Simulation summary

Ca₃PtSr in Pm3̄m / BEEF-vdW / electronic density of states near the Fermi level (within about 0.2 eV): 0.674 states/eV per atom / G_Hill: 15.26 GPa / isotropic Young's modulus in the Voigt–Reuss–Hill (VRH) scheme: 38.22 GPa / C11: 52.48 GPa / C12: 12.41 GPa / C44: 12.70 GPa
Al₄As₃Ga₂P₃ in P3m1 / r2SCAN / atomic volume: 21.6 Å³/atom
boron monoselenide in R3̄m / HSE06 / calculated smallest direct gap: 3.944 eV
AuClO₂Sr₂ in R3̄m / LAK (remark: doubtful: it includes the strain energy of another functional's geometry) / E_form: -2.43 eV per atom
AlCNSi in P3m1, (112̄0) plane strained biaxially by +1.5% / HSE06+BSE / refractive index at 589 nm including excitonic effects: 2.549
ordered Cs₀.₅Rb₀.₅PbCl₃ in Pmn2₁, at the lattice parameters of CsRbPb₂Br₆ / PBEsol / direction-averaged optical dielectric constant: 3.200 / orientationally averaged refractive index in the long-wavelength limit: 1.789
HfLi₂Na₂O₄ in C2/m / PBEsol / G_Hill: 45.07 GPa / isotropic Young's modulus in the Voigt–Reuss–Hill (VRH) scheme: 112.0 GPa / VRH Poisson's ratio: 0.242 / aggregate compressional wave velocity V_P: 5.316 km/s / transverse acoustic velocity v_T in polycrystalline form: 3.101 km/s
Mg₃Sc in P6₃/mmc / PBEsol / electronic density of states near the Fermi level (within about 0.2 eV): 0.956 states/eV per atom
wurtzite gallium phosphide, (101̄0) plane strained biaxially by -1.5% / GFN1-xTB (tight binding) / strain energy per atom: 4.660 meV/atom / average in-plane stress (tensile positive): -2.250 GPa
MnPt in Pm3̄m / AM05 (remark: not the ground state; without LO-TO splitting) / highest phonon wavenumber at q = 0 (without LO–TO splitting): 209 cm-1
AlFeNiTi in F4̄3m, (001) plane strained biaxially by +4.5% / PBEsol+DMFT / calculated energy gap: 0.00 eV
Cu₂MgSnTe₄ in I4̄2m / PBEsol / E_form: -0.26 eV per atom